[PBEsol] MoPO5 (space group P4/n, no. 85), substitutional Si on the P site (SiP), substituted fraction x = 1/4: substitution energy E_sub = -1.45 eV